Simulation summary

Compound, Space group, System, Theory, Remark, Result
IrRh2In3, -, "(010) film, about 13 Å thick ({110} on the underlying cubic axes), with Zn for the outermost In", HSE06, -, WF 4.68 eV
Sn₃Ge₃S₄Te₂, "Cm, monoclinic", -, AM05, doubtful: the gap is so narrow that the bands may be crossed or inverted, calculated band-gap energy 0.08 eV
In₂Te, -, "thin (110)-oriented layer, ~12 Å thick, outermost In replaced by Au", HSE06, -, calculated band-gap energy 0.00 eV
(101)-oriented PtRu₄Sc₅ surface, "P4/mmm, tetragonal", 6.2-Å-thick slab, PBEsol, -, WF 3.44 eV
D019 SnTi₃, "P6₃/mmc, hexagonal", "substitutional magnesium impurity at the tin site (Mg(Sn)), sublattice concentration 1/6", PBEsol, -, substitution energy 1.97 eV
tin monoarsenide, "I4mm, tetragonal", "neutral arsenic antisite on the tin site (As(Sn)), 32-atom supercell", r2SCAN, -, density of states within about 0.4 eV of the Fermi energy 0.275 states/eV per atom
Li₂SiS₃, "Cc, monoclinic", -, SevenNet-0 (machine-learned potential), -, V/N 20.1 Å^3/atom
GaIn₄As₃Sb₂, "R3m, rhombohedral", "substitutional germanium impurity at the arsenic site (Ge(As)) (site 3 of 3), sublattice concentration 1/12", LDA, -, calculated HOMO-LUMO energy gap ΔE_HL 0.000 eV
IrKSe₂, "R3̄m, rhombohedral", -, PET-OMAD-S (machine-learned potential), -, bulk modulus 62 GPa
Pt₃ZrSe₅Te₃, "P3m1, trigonal", -, LDA, -, density of states within about 0.4 eV of the Fermi energy 0.348 states/eV per atom
Ni₂PdSe₂, "C2/m, monoclinic", "substitutional aluminum impurity at the nickel site (Al(Ni)), sublattice concentration 1/16", HSE06, doubtful: it includes the strain energy of another functional's geometry, substitution energy -1.23 eV
(110)-oriented Tl₂PdF₆ surface, "Fm3̄m, cubic", 6.0-Å-thick slab, SevenNet-0 (machine-learned potential), -, surface formation energy 0.12 J/m^2
potassium hexafluoroiridate(V), -, "thin (112̄0)-oriented layer, around 8 Å in thickness, indices relative to the ordered structure's axes, outermost F exchanged for Br", HISS, "doubtful: the cells may be in different spin or electronic states, so their differences needn't come from the stated change", ionisation energy 6.88 eV
(100)-oriented scandium orthotantalate surface, "Pmn2₁, orthorhombic", 3.9-Å-thick slab, HISS+SOC, -, calculated band-gap energy 7.16 eV
Mo₂WSe₃Te₃, "Cm, monoclinic", -, HSE06+D3, -, V/N 22.7 Å^3/atom
(010)-oriented SnPbSSe surface, "P2₁/m, monoclinic", 8.4-Å-thick slab, r2SCAN, -, surface formation energy 0.14 J/m^2